LAK run on orthorhombic Nb1 Ta3 (No. 63) finished: calculated bandgap energy = 0.00 eV
MACE-MPA-0 (machine-learned potential) run on Cd2SnS3 (P-3m1) finished: G_VRH = 24.77 GPa, isotropic Young's modulus in the Voigt–Reuss–Hill (VRH) scheme = 66.19 GPa, stiffness matrix element C11 = 94.67 GPa, stiffness matrix element C12 = 50.03 GPa, stiffness matrix element C13 = 54.01 GPa, stiffness matrix element C33 = 101.1 GPa
GGA-PBEsol run on tetragonal As2 Ga5 P3 (No. 119) finished: CBM effective mass = 0.08 m_0
r2SCAN+D3(BJ) run on Sb3Se4 (R-3m) finished: mean density of states in a window of roughly ±0.2 eV centred on EF = 0.406 states/eV per atom
MACE-MPA-0 (machine-learned potential) run on NiGaSe2 (Pmn21) finished: cell volume per atom = 21.3 Å³ per atom
LDA run on trigonal Al2 Pd1 Pt3 Y2 (No. 156) finished: mean density of states in a window of roughly ±0.2 eV centred on EF = 0.518 states/eV per atom
LDA run on cubic Co1 Ti1 (No. 221) finished: magnetization M = 0.33 Bohr magnetons per atom
r²SCAN run on rhombohedral Al4 As1 Ga1 P4 (No. 160) finished: threshold energy for strong absorption (10 per micrometer) = 3.473 eV, reflectance at 589 nm = 26.58 %, refractive index at a wavelength of 589 nm = 3.129, imaginary part of the refractive index at 589 nm = 0.000, refractive index at a wavelength of 193 nm = 1.610, imaginary part of the refractive index at 193 nm = 3.007
LDA run on Ba4CuAuSb2 (P4/mmm), on the lattice of Ba4CuAuAs2 finished: calculated smallest valence-to-conduction band gap at the same k-point = 0.656 eV
SOGGA run on TaNi5 (F-43m) finished: cell volume per atom = 11.4 Å³ per atom
GGA-PBEsol run on orthorhombic Cd1 Se1 Zr3 (No. 63) finished: cell volume per atom = 21.6 Å³ per atom
GGA-PBEsol run on rhombohedral Mg2 O6 Ti1 Zr1 (No. 146), +3% (112̄0) biaxial strain, out-of-plane dimension fixed finished: median optical transition energy = 6.786 eV, E(ε) − E(0) = 20.59 meV atom⁻¹, mean biaxial stress (tension positive) = 9.886 GPa
PBE0 run on hexagonal Ca6 Si5 Sn1 Sr6 (No. 174), +1.5% (0001) biaxial strain, out-of-plane dimension fixed finished: calculated bandgap energy = 1.02 eV
MACE-MPA-0 (machine-learned potential) run on trigonal Au1 Co1 Ni8 Sn2 (No. 156) (remark: without LO-TO splitting) finished: highest Γ-point phonon frequency = 216 1/cm
WC run on rhombohedral Cd3 Se3 Te2 Zn2 (No. 160) (remark: doubtful: the gap is so narrow that the bands may be crossed or inverted) finished: calculated smallest valence-to-conduction band gap at the same k-point = 0.101 eV
SCAN run on cubic Hf1 Ir3 (No. 221), pressurized to 2 GPa finished: calculated bandgap energy = 0.00 eV
HSE run on rhombohedral Mn1 O6 Sc2 Zr1 (No. 146) finished: magnetization M = 0.50 Bohr magnetons per atom
TASK run on tetragonal Cs2 Ge1 Mg1 S4 (No. 121) finished: orientationally averaged effective hole mass (harmonic average) = 1.071 m_0
PBEsol+DMFT run on TiNi6Ge6 (P6/mmm) finished: largest lasting magnetic moment of any d shell in the paramagnetic regime = 0.423 μB, largest instantaneous d-shell moment m_inst = 1.651 μB, quasiparticle mass enhancement factor m*/mb = 1.337
r²SCAN run on Mg5ZnS2Te4 (Cm) finished: orientationally averaged effective hole mass (harmonic average) = 0.467 m_0
Stillinger-Weber (force field) run on zinc-blende cadmium sulphide (No. 216), +3% strain along [110], no Poisson relaxation finished: E(ε) − E(0) = 7.980 meV atom⁻¹, uniaxial stress σ (positive in tension) = 3.360 GPa
PET-OMAD-S (machine-learned potential) run on tetragonal Ge1 S4 Sc2 (No. 119) finished: bulk elastic modulus = 71 GPa
r²SCAN run on tetragonal Ag1 La1 Se1 (No. 129) finished: cell volume per atom = 28.8 Å³ per atom
rVV10 run on monoclinic C1 F2 O1 S1 (No. 14), -0.75% biaxial strain parallel to (010) finished: E(ε) − E(0) = 0.141 meV atom⁻¹, mean biaxial stress (tension positive) = -0.198 GPa